First-principles data

PBEsol on r2SCAN geometries predicts that an additional titanium atom in the amorphous Ga2O3 matrix (Fermi level at mid-gap) (remark: not checked against measurements; a learned potential made the glass) has a minimum-energy charge state q of 4 e.
rev-vdW-DF2 predicts that the splitting of surface-bound CH3C(CH3)N into surface-bound CH3C(CH2)N and one hydrogen adatom on the nickel/silicon-terminated (010) face of NiSi (b the shortest axis, c the longest) (remark: this method missed its lab check) has a transition-state energy relative to the adsorbed reactant of 0.78 eV.
rev-vdW-DF2 predicts that the band of the antisymmetric N-H stretch of NH2 bonded to two Mo (2 modes per cell) at the reacting site after the step N2H4 → NH2* + NH2* (N2H4 dissociates at its N-N bond) on clean Mo(110) surface (1.1 nm² cell) (remark: the product may have lower forms) has a mean length of the bonds involved in the stretch of 1.026 Å.
r²SCAN gives an O atom (bonded to 3 In and 1 Ga at 1.83 to 2.26 Å) (the higher in coupling of 2 such) in indium gallium oxide (amorphous, 2 In per 1 Ga) (defect-free, quenched sample 3) (remark: such values missed their lab check; a learned potential made the glass) a C_Q(¹⁷O) of -1.48 MHz and an asymmetry parameter of the nuclear quadrupole interaction of 0.59.